First-principles data

When Hf3NbTi4Si8 in Pmm2 is calculated with LDA (VWN), the density of states within about 0.4 eV of the Fermi level is 0.577 states/eV per atom.